S-modified Mo(110) (4.8 S nm⁻² added to the bare surface), recoil ejection of MoS from the surface, whole MoS group kicked away from the surface along its normal, ligands shared with neighbours included, 10 Mo-Mo, 1 Mo-S and 2 S-Mo surface bonds, Mo 1.74 Å below the topmost atom, 0.84 nm² slab cell at 0 K
functional: PBEsol on r2SCAN geometries
remark: the same calculation in r2SCAN missed its lab check on differences between elements' cohesive energies
frozen-atom removal energy (to take neutral MoS far away with every atom frozen): 11.73 eV

OH-terminated a-Al<sub>2</sub>O<sub>3</sub>, reconstructed, with 5.4 Cl/nm² substituted for OH, recoil ejection of AlCl from the surface, kick along the outward normal to the group fragment of 1 Al and 1 Cl as a whole with ligands that it shared with its neighbours, which has 3 Al-O and 1 Cl-Al bonds to the surface and whose Al lies 3.80 Å below the highest atom, 1.11 nm² cell at 0 K
functional: HSE06 on r2SCAN geometries
remark: not checked against measurements; a learned potential made the glass
frozen-atom removal energy (to take neutral fragment of 1 Al and 1 Cl far away with every atom frozen): 12.16 eV

I-modified (100) Si (2×1 reconstruction, starting termination of one H per dimer atom, 0.8 I-for-H substitutions per nm²), recoil ejection of SiI from the surface, whole SiI group kicked along the outward surface normal, 3 Si–Si bonds to the surface, group's Si atom 2.29 Å below the topmost atom, 1.18 nm² cell, 0 K
functional: DFT-r2SCAN
remark: this method missed its lab check on differences between elements' cohesive energies
frozen-atom removal energy (to take neutral SiI far away with every atom frozen): 6.42 eV

rearranged form of bare monoclinic HfO2(001), then modified (O replaced by 2 F: 2.8 per nm²), recoil ejection of Hf from the surface, kick along the outward normal to the Hf atom, which has 4 Hf-O and 2 Hf-F bonds to the surface and lies 1.21 Å below the highest atom, 1.06 nm² cell at 0 K
functional: PBEsol on r2SCAN geometries
remark: not checked against measurements
frozen-atom removal energy (to take neutral Hf far away with every atom frozen): 25.52 eV

monolayer of MoS2, then modified (S replaced by 2 O: 2.9 per nm²), recoil ejection of SO from the surface, T = 0 K, supercell area 1.40 nm², outward normal recoil of the whole SO species, with its S atom 0.87 Å deeper than the topmost atom and 2 S–O bonds to the surface
functional: DFT-r2SCAN
remark: not checked against measurements
frozen-atom removal energy (to take neutral SO far away with every atom frozen): 3.53 eV

p(2×2)-reconstructed Ge(100) slab (initially adsorbate-free, tilted dimers) with HF added at an areal density of 4.7 nm⁻², recoil ejection of F from the surface, outermost F coordinated to 1 Ge of the surface, kicked straight out along the normal, lateral cell area 1.28 nm², 0 K
functional: HSE06 on r2SCAN geometries
remark: the same calculation in r2SCAN missed its lab check on differences between elements' cohesive energies
frozen-atom removal energy (to take neutral F far away with every atom frozen): 5.01 eV

Si<sub>0.5</sub>Ge<sub>0.5</sub>(100)-(2 × 1) with singly H-capped dimer atoms and 19.6 × 10¹⁴ cm⁻² of added O, recoil ejection of OH from the surface, center-of-mass impulse on OH along the outward normal, with its O atom 1.43 Å below the highest atom and 1 O-Si bond to the substrate, cell area 1.22 nm², T = 0 K
functional: HSE06 on r2SCAN geometries
remark: not checked against measurements
frozen-atom removal energy (to take neutral OH far away with every atom frozen): 5.82 eV

O-modified Al(110) (2.2 O nm⁻² added to the bare surface), recoil ejection of O from the surface, T = 0 K, cell area A = 0.90 nm², outward recoil ⊥ surface, outermost O bound to 3 substrate Al atoms
functional: RPBE on r2SCAN geometries
remark: the same calculation in r2SCAN missed its lab check on differences between elements' cohesive energies
frozen-atom removal energy (to take neutral O far away with every atom frozen): 6.83 eV